Simulation summary

crystal & space group & system & method & result & experiment \\
\hline
chalcopyrite CuAlSe$_{2}$ & No. 122 & substitutional nickel impurity at the copper site (Ni$_{Cu}$), 10% Ni doping & DFT-HSE06 & theoretical width of the largest electronic gap close to E$_{F}$ 2.198 eV; theoretical HOMO-LUMO energy gap ΔE$_{HL}$ 2.198 eV; total spin moment m$_{s}$ of the cell 1 Bohr magnetons; maximum local spin moment 0.947 Bohr magnetons & undoped CuAlSe2 (chalcopyrite, I-42d): band gap 2.7 eV (direct) \\
Cd$_{5}$ZnS$_{5}$Se & No. 8 & neutral antisite selenium on the sulfur sublattice (Se$_{S}$) (site 4 of 5), supercell of 36 atoms & RS-DDH & theoretical width of the largest electronic gap close to E$_{F}$ 2.374 eV; theoretical HOMO-LUMO energy gap ΔE$_{HL}$ 2.374 eV & - \\
Y$_{3}$O$_{4}$Br & No. 63 & substitutional sulfur impurity at the bromine site (S$_{Br}$), 1 of 4 replaced & RS-DDH & theoretical width of the largest electronic gap close to E$_{F}$ 3.570 eV; theoretical HOMO-LUMO energy gap ΔE$_{HL}$ 2.742 eV; total spin moment m$_{s}$ of the cell 1 Bohr magnetons; maximum local spin moment 0.813 Bohr magnetons & - \\
rubidium scandium mercury bromide RbScHgBr$_{6}$ & No. 149 & neutral bromine vacancy (V$_{Br}$), supercell of 27 atoms & HSE06+SOC & theoretical width of the largest electronic gap close to E$_{F}$ 1.639 eV; theoretical HOMO-LUMO energy gap ΔE$_{HL}$ 0.890 eV; total spin moment m$_{s}$ of the cell 0.998 Bohr magnetons; maximum local spin moment 0.396 Bohr magnetons; highest atom-resolved orbital moment m$_{L}$ in absolute value 0.003 Bohr magnetons & - \\
Zn8S5Se3 & Pmm2 & Ga substituting for Zn (site 4 of 5), 1 in 16 & DFT-HSE06 & theoretical width of the largest electronic gap close to E$_{F}$ 1.872 eV; theoretical HOMO-LUMO energy gap ΔE$_{HL}$ 0.000 eV & - \\
Li6UO6 & R-3m & Na substituting for Li, 16.7% Na & r²SCAN+D4 & theoretical width of the largest electronic gap close to E$_{F}$ 2.396 eV; theoretical HOMO-LUMO energy gap ΔE$_{HL}$ 2.396 eV & - \\
ZnAl$_{4}$GeN$_{6}$ & No. 8 & substitutional carbon impurity at the nitrogen site (C$_{N}$) (site 4 of 4), 1 of 18 replaced & DFT-PBEsol & theoretical width of the largest electronic gap close to E$_{F}$ 2.264 eV; theoretical HOMO-LUMO energy gap ΔE$_{HL}$ 0.444 eV & - \\
TiGe$_{3}$O$_{8}$ & No. 10 & neutral germanium vacancy (V$_{Ge}$) (site 2 of 2), supercell of 48 atoms & DFT-HSE06 & theoretical width of the largest electronic gap close to E$_{F}$ 1.967 eV; theoretical HOMO-LUMO energy gap ΔE$_{HL}$ 1.967 eV; total spin moment m$_{s}$ of the cell 4 Bohr magnetons; maximum local spin moment 0.787 Bohr magnetons & - \\